When the (001) surface plane of CuSn2 (Pnma) (5.9 Å thick film) is calculated with SG4, the density of states within about 0.2 eV of the Fermi energy is 0.484 states/eV per atom.

When the (010) surface plane of ordered PbS0.4Se0.6 (Immm) (12.1 Å thick film) is calculated with r²SCAN, the ionization energy is 4.6 eV.

When the (110) surface plane of ordered ZnSe0.5Te0.5 (I-42d) (6.2 Å thick film) is calculated with PBEsol, the E_vac − E_CBM is 3.8 eV.

When the (311) surface of Cr (Im-3m) (6.4 Å film) is calculated with PBEsol, the average nearest-neighbor distance is 2.240 angstrom, the film thickness (nucleus to nucleus) is 5.461 angstrom and the minimum interatomic distance is 2.131 angstrom.

When rubidium tin trichloride (R-3) is calculated with optB88-vdW, the calculated maximum bandgap in the neighbourhood of the Fermi energy is 3.574 eV and the calculated ε(lowest unoccupied) − ε(highest occupied) is 3.574 eV.

When the (110) surface plane of RuCuAl3 (I4mm) (4.4 Å thick film) is calculated with BLYP, the calculated Eg is 0.0 eV.

We ran optB88-vdW on a Bi substitutional on Co (Bi_Co) in TiCoGe (P31m) (1/9 substitution) and found that its density of states within about 0.4 eV of the Fermi energy is 0.795 states/eV per atom, its spin polarization around the Fermi energy is -0.27 %, its total magnetization of the cell is 1.737 μ_B and its maximum spin magnetic moment on a single atom is 0.387 μ_B.

When a neutral Sb-on-Te antisite defect (Sb_Te) (site 3 of 8) in Bi2Sb4SeTe8 (P3m1) (45-atom supercell) is calculated with r2SCAN+D3(BJ), the mean outward displacement of first-shell atoms from the defect site is -0.076 angstrom and the maximum change in position of a host atom is 0.103 angstrom.